Calculated properties

Formula	Case	Theory	Remark	net Ru atom uptake per ALD cycle at 100 °C [atoms/nm²]	net Ru atom uptake per ALD cycle at 200 °C [atoms/nm²]
N₂H₄-based thermal ALD of ruthenium from [Ru(acac)2(CO)₂] on Ru(0001)	doses: 10 Pa for 2 s then 100 Pa for 10 s, with 5 s purges, acac: acetylacetonate	a mean-field microkinetic model on rev-vdW-DF2 (worse than guessing on published processes)	this model missed its lab check; the model has no sink for the precursor's carbon, so any that stays limits growth; no growth of Ru, with solid C favoured; that may be false, as this functional puts deposition too far uphill	0.00	0.0072